Calculated properties

crystal & symmetry & theory & remark & energy of mixing from MoGaO4 and MoInO4 in the I41md structure [meV/atom] \\
\hline
ordered MoIn$_{0.5}$Ga$_{0.5}$O$_{4}$ & Imm2, no. 44 & DFT (LDA) & doubtful: it includes the strain energy of another functional's geometry & 5.849 \\